Calculated properties

When a C atom (bonded to H, N and C, and to Mo of the surface; one of 2 alike) of intact adsorbed pyrrole on bare Mo(110) (coverage 0.89 per nm²) is calculated with RPBE ΔSCF on r²SCAN+rVV10 geometries (remark: not checked against measurements), the core-level C 1s binding-energy shift (relative to C bonded to H, N and C in gaseous pyrrole, after adding the adsorbate-free surface's work function) is -1.44 eV.

We ran HSE on a zinc-site vacancy (VZn) in cubic zinc monosulfide (energetically preferred configuration in each charge state) (remark: not checked against measurements) and found that its relaxation volume in charge state 0 is 2.4 Å^3, its (dE_f/dε_∥)_min over orientations, (001) biaxial strain, tension positive, q = 0 is -45 meV/%, its (dE_f/dε_∥)_max over orientations, (001) biaxial strain, tension positive, q = 0 is 62 meV/%, its minimum ∂E_form/∂ε over orientations, uniaxial tension along [110] with lateral relaxation, charge state 0 is -23 meV/% and its rate of change of the formation energy with uniaxial-stress tensile strain along [110], q = 0, highest value over orientations is 58 meV/%.

We ran harmonic transition-state theory on rev-vdW-DF2 on the reaction Ti(cyclo[CCHCHCHCH])(N(CH3)2)3* → Ti(N(CH3)2)3* + cyclo[CCHCHCHCH]* on Si-terminated C49-TiSi2(021) (axes a < c < b) (remark: this method missed its lab check on barriers) and found that its log10 of the forward rate constant in s⁻¹ at 200 °C is 5.5, its log10 of the forward rate constant in s⁻¹ at 300 °C is 6.9, its log10 of the forward rate constant in s⁻¹ at 400 °C is 7.9 and its 300 °C reverse rate constant per site at unit coverages, log10(k/s⁻¹) is 1.4.

We ran r²SCAN+rVV10 on F-bearing a-Al2O3 in a rearranged geometry after 1:2 exchange of O for F at 5.4 O sites/nm² (cell area 1.11 nm²) (remark: a rebuilt layer, which a real surface needn't reach; one patch of a glass that a learned potential made) and found that its shift of the vacuum level from the unmodified surface, relative to the potential deep in the slab is -0.21 eV.

When Dy-doped wurtzite AlN with Dy on 8.33% of cation sites (unstressed, disorder represented by a single Al44Dy4N48 quasirandom cell) is calculated with LDA, the v_L along c at constant D is 9.34 km/s.

We ran ωB97X-D3(BJ) on gaseous SnH3(iPr)⁻ (doublet, anion of: trihydrido(isopropyl)tin) (remark: the ion is at best metastable) and found that its zero-point energy E_ZP is 2.940 eV.

We ran RPBE on rescaled r²SCAN geometries on a free-standing 0.95 nm thick (111) film of Au (Fm-3m) (4 atomic layers, 300 K, current along [10-1]) (remark: not checked against measurements) and found that its width-normalised ballistic conductance for a chemical potential shift of -0.2 eV is 11.0 G₀/nm, its width-normalised ballistic conductance for a chemical potential shift of -0.1 eV is 11.1 G₀/nm, its width-normalised ballistic conductance for a chemical potential shift of +0.1 eV is 11.7 G₀/nm and its width-normalised ballistic conductance for a chemical potential shift of +0.2 eV is 11.7 G₀/nm.

When an O atom (bonded to 1 In and 3 Zn; 3.20 Å from the defect) at interstitial H (charge -1; as a hydroxyl; nearest metals Zn at 2.5 Å, Zn at 2.6 Å, Ga at 2.9 Å, In at 3.4 Å and Ga at 3.5 Å) in non-crystalline In–Ga–Zn oxide with [In]:[Ga]:[Zn] = 1:1:2 is calculated with HSE06 on r²SCAN geometries (remark: such values missed their lab check; a learned potential made the glass; metals trap two of the electrons, and in HSE06 such forms are almost never as stable as charge +1), the ¹⁷O C_Q is -2.87 MHz.

We ran r²SCAN on interstitial hydrogen in amorphous indium gallium zinc oxide (In:Ga:Zn = 1:3:2) (defect charge +1, hydroxyl bridging Ga and Zn via its O, with bonds of 1.91 and 2.07 Å respectively, H to next O 2.04 Å) (remark: a learned potential made the glass; this method's wavenumbers just missed their lab check) and found that its harmonic wavenumber of the O–H stretching mode is 3613 cm^-1, its interatomic distance of the O–H bond is 0.971 Å and its Q_B(H) is 0.57 e.

When an O atom (bonded to 1 Ga and 2 Zn; 3.74 Å from the defect) at interstitial H (charge -1; as H on metal; nearest metals Zn at 1.7 Å, Zn at 1.8 Å, Zn at 3.5 Å, Ga at 3.6 Å and In at 3.7 Å) in low-density a-InGaZnO4 (ρ = 5.24 g/cm³) is calculated with LAK on r²SCAN geometries (remark: such values missed their lab check; a learned potential made the glass; usually not the lowest form at this charge; includes a lasting rearrangement of the glass), the ¹⁷O C_Q is 4.20 MHz.

We ran GGA-PBEsol on an interstitial chlorine atom (Cl_i) in cubic LiAl3 (Pm-3m, #221) (remark: not checked against measurements; a host atom left its site as it relaxed) and found that its defect formation energy relative to the lowest-energy Cl site at the Al-rich limit where a native defect becomes spontaneous is 1.29 eV, its defect formation energy relative to the lowest-energy Cl site at the Li-rich limit where a native defect becomes spontaneous is 1.40 eV and its E_f − E_f,min for Cl sites at mid-range chemical potentials is 1.35 eV.

We ran ωB97M-V/SMD//B3LYP-D4 on the first transition state in the wet etching of SiO2 by F⁻(aq), modeled as Si-O bond breaking in the Si(OH)F2-OSi(OH)3 cluster (3 further explicit waters, etchant at 1 mol/L, associative path; at this point: Si-F forms) and found that its Si–O(leaving group) Wiberg bond index is 0.73, its IAO atomic charge at the Si centre is 2.02 e, its IAO charge on the leaving O is -1.03 e and its Wiberg index of the developing Si···F bond is 0.20.

When the etch step *TiF2 + HF(g) → *TiF2-F + H (on 1 O) (HF splitting its H-F bond; once the site has reacted with 2 HF) on pristine tetragonal SrTiO3(001) with TiO2 termination (cell area 1.21 nm²) is calculated with RPBE//r²SCAN+rVV10 (remark: not checked against measurements; a barrierless path may exist; a lower path may exist; other bonds change too; the product isn't quite the equation's; the reference surface relaxed to a lower form), the energy barrier for the back reaction is 1.39 eV.

When a vacancy of C in 4H-SiC (P63mc) (on the quasi-cubic site of C, net spin 1 μB at charge +1 and 0 μB at charge 0, in a metastable form at charge 0) is calculated with HSE (remark: such barriers missed their lab check, and real ones can be far lower), the Marcus activation energy for electron capture by the defect in charge state +1 is 0.18 eV, the classical hole capture barrier at charge 0 from the configuration coordinate diagram is 0.51 eV and the Marcus hole-capture barrier, q = 0 is 0.42 eV.

When an O atom (bonded to 1 Ga and 3 Zn; 3.87 Å from the defect) at an O vacancy holding two H (charge +2; as one H on metal and a hydroxyl; the missing O was bonded to 2 Ga and 1 Zn; nearest metals Ga at 1.8 Å, Zn at 1.9 Å, Ga at 2.0 Å, Ga at 3.2 Å and Ga at 3.4 Å) in non-crystalline In–Ga–Zn oxide with [In]:[Ga]:[Zn] = 1:1:4 is calculated with LAK on r²SCAN geometries (remark: such values missed their lab check; a learned potential made the glass), the ¹⁷O C_Q is 1.67 MHz.

When an O vacancy near the interface of monoclinic HfO2(001) on amorphous SiO2 (0.5 Å into the monoclinic HfO2 from interface 2, at a site bonded to 2 Hf + 1 Si) is calculated with HISS (remark: one site in one model; includes a wider rearrangement of the stack; the same calculation in HSE06 missed its lab check), the U_eff (q = +1) is 0.20 eV and the U_eff (q = 0) is 1.90 eV.

We ran LAK + Boltzmann transport on Si3N4-capped IrAl(110) in the CsCl structure, thin cap generated by melt-quench (layer areal density 47 atoms/nm², average of 2 samples, 101 Å² in-plane cell) (remark: the same calculation in r2SCAN missed its lab check on pure metals; a learned potential made the layer; a wider cell would probably scatter more) and found that its diffuse scattering fraction 1 - p (0 for specular scattering) is 0.452, its ⟨Δρ·d⟩ per surface, average over current directions, thick film is 22.06 μΩ cm nm, its resistivity increase due to surface scattering times film thickness, per surface, for thick films carrying current along [001] is 13.74 μΩ cm nm and its resistivity increase due to surface scattering times film thickness, per surface, for thick films carrying current along [1-10] is 30.65 μΩ cm nm.

When a neutral carbon-site vacancy (VC) in cubic tantalum(IV) carbide (Fm-3m, #225) is calculated with r²SCAN (remark: not checked against measurements), the E_form vs. diamond is 0.63 eV.

When the reaction O-SiHMe2* + H → O-SiMe2* + H2 (hydrogen abstraction by a radical; following O-H* + SiH2Me2 → O-SiHMe2* + H2; the grafted Si is bonded to one O of the surface) on α-cristobalite SiO2(101) with 4.9 single silanols per nm² (1.63 nm² cell) is calculated with HSE06-D3(BJ)//r²SCAN+rVV10 with a ωB97M-V cluster correction (remark: not checked against measurements), the E(separated products) − E(separated reactants) is -0.35 eV, the energy change on going from infinitely separated reactants to surface-bound products, before any desorb is -0.38 eV and the desorption energy E_des of the gaseous product is 0.03 eV.

We ran ωB97M-V//r²SCAN+rVV10 on GeCl4 on Si(100)-(2×1) with each dimer atom capped by a single H (coverage 0.85 per nm², reacted: split into GeCl3 (on Si) and Cl (on Si), 1 Ge-Cl bond opened) (remark: not checked against measurements; other products may be lower) and found that its energy of reactive adsorption from the gas phase, negative for exothermic adsorption is -0.95 eV.

When a free-standing HfO2 slab (parent phase: polar orthorhombic Pca21, orientation: (111), cation layers: 5) (polar axis along c, 3 H2O adsorbed on each surface and 1 H⁺ transferred from the positive to the negative surface per 45 Å² cell) is calculated with r²SCAN+rVV10 (remark: not checked against measurements), the (d_1,2 − d_bulk)/d_bulk for cation planes numbered from the +P face is 0.3 %, the (d_2,3 − d_bulk)/d_bulk for cation planes numbered from the +P face is 0.0 %, the (d_3,4 − d_bulk)/d_bulk for cation planes numbered from the +P face is 0.0 % and the (d_4,5 − d_bulk)/d_bulk for cation planes numbered from the +P face is -0.2 %.

When the gas-phase reaction Y(tfac)3 → Y(tfac)2 + tfac (tfac: trifluoroacetylacetonato) is calculated with a collision-limit estimate on ωB97M(2)//PBE0-D3(BJ) (remark: not checked against measurements; the functionals disagree widely), the log10 of the upper limit to the high-pressure-limit rate constant (s⁻¹) at 200 °C is -36.8, the log10 of the upper limit to the high-pressure-limit rate constant (s⁻¹) at 300 °C is -26.7 and the log10 of the upper limit to the high-pressure-limit rate constant (s⁻¹) at 400 °C is -19.6.

We ran HSE06 (relaxed in HSE06) on substitutional F on the O site in amorphous In-Ga-O (In:Ga = 1:5) (O site, originally CN = 3 with r(O–Ga) = 1.85, 1.90, 1.91 Å, E_C − E_F = 0, w.r.t. ½F2 and ½O2) (remark: a learned potential made the glass; not checked against measurements; one site in one model) and found that its defect formation energy, q = +1 is 0.77 eV and its defect formation energy, q = -1 is 0.72 eV.

We ran r²SCAN on interstitial Si in amorphous Ta75Si25 (starting positions at the largest voids, after relaxation, mean over sites) (remark: this method missed its lab check; a learned potential made the glass; single hops understate the barrier to diffusion) and found that its minimum migration energy for one hop is 1.01 eV and its solution energy at the saddle point of the lowest-barrier hop, relative to bulk Si is 1.05 eV.

When layered hexagonal (held flat) Ga0.75Sc0.25N with Al on 16.7% of the cation sites (stress-free, one quasi-random Ga28Sc12Al8N48 cell) is calculated with GGA-PBEsol, the lattice constant a is 3.415 Å and the unit-cell dimension along the c axis is 4.489 Å.

When a single Ru adatom on Ta(110) with Si in a quarter of its top layer is calculated with r²SCAN+rVV10 (remark: this method missed its lab check on metal adatoms; the added element's arrangement is assumed), the ΔE_ads from the free atom (negative = exothermic) is -7.004 eV.

When gaseous BN (name: boron mononitride) is calculated with B2GP-PLYP-D3(BJ)//ωB97X-D3(BJ) (remark: not checked against measurements), the vertical IE is 11.54 eV, the VEA is 2.99 eV and the anion vertical electron detachment energy (VEDE) is 3.11 eV.

We ran r²SCAN+rVV10 on Sc-doped wurtzite GaN with Sc on 33.3% of cation sites ((0001) layer biaxially strained by -3%, one Ga32Sc16N48 quasirandom cell, no configurational averaging) and found that its crystal volume per cation-sublattice site is 23.71 Å^3, its unit-cell c/a ratio is 1.670, its average internal parameter u is 0.3736 and its average biaxial film stress σ_f (compressive negative) is -9.8 GPa.

When the gas-phase reaction WF4 + SiH4 → WHF3 + SiH3F is calculated with transition-state theory on r²SCAN-D4//PBE0-D3(BJ) (remark: not checked against measurements; the products need a change of spin; oxidative addition wasn't searched), the lg(k′/s⁻¹) at 200 °C and 100 Pa coreactant partial pressure, pseudo-first-order is -1.9, the lg(k′/s⁻¹) at 300 °C and 100 Pa coreactant partial pressure, pseudo-first-order is -1.1 and the lg(k′/s⁻¹) at 400 °C and 100 Pa coreactant partial pressure, pseudo-first-order is -0.5.

When the decomposition of surface-bound CH3NC to surface-bound CH2NC and hydrogen adatom on Rh(111) is calculated with r²SCAN+rVV10//rev-vdW-DF2 (remark: not checked against measurements; the slab's lower magnetic state isn't used), the reaction energy with each species adsorbed separately is 0.13 eV.

We ran r²SCAN-D4//ωB97X-D3(BJ) on dissociative ionization of gaseous NbI2 into NbI + I⁺ + 2 e⁻ by electron impact (remark: not checked against measurements; includes a large, rough spin-orbit shift) and found that its thermochemical onset at 0 K is 13.86 eV.

When an In atom (neighbours O at 2.04, 2.05, 2.20, 2.24 and 2.34 Å; nearest metal In at 3.21 Å; 2.52 Å from the defect) at an O vacancy (charge +2; the missing O was bonded to 2 In and 2 Zn; nearest metals Zn at 2.5 Å, Zn at 2.5 Å, In at 2.5 Å, In at 3.0 Å and Zn at 3.1 Å) in non-crystalline In–Ga–Zn oxide with [In]:[Ga]:[Zn] = 2:1:3 is calculated with r²SCAN (remark: such values missed their lab check, which had only other elements; a learned potential made the glass), the ¹¹⁵In C_Q is -394 MHz and the quadrupolar asymmetry parameter η_Q is 0.43.